Simulation summary

MoC (I41md) (temperature: 300) was studied in Boltzmann equation in PET-MAD, on a structure that the potential relaxed and DFT didn't (remark: without scattering by electrons; metallic, and in good metals electrons carry most of the heat; the lattice part leaves out scattering by electrons, so may be too high), where its MLIP-BTE ⟨κ_lat⟩ at 300 K equals 69.08 W/(m·K), its κph at 300 K along the most thermally conductive direction, from the BTE using a machine learning potential (MLP) equals 76.81 W/(m·K), its min. principal κL (300 K, BTE, MLIP) equals 53.61 W/(m·K), its ratio of maximum to minimum directional lattice thermal conductivity at 300 K from the Boltzmann transport equation with a machine learning interatomic potential equals 1.43, its directionally averaged lattice thermal conductivity κL of the isotopically pure crystal at 300 K from the phonon BTE with an ML potential equals 98.67 W/(m·K) and its aa component of the lattice thermal conductivity tensor at 300 K (phonon Boltzmann equation, ML interatomic potential) equals 76.81 W/(m·K).
Within r2SCAN+U, Mn2O3 (#148) is found to have a total magnetic moment per atom of 0.0 μ_B/atom.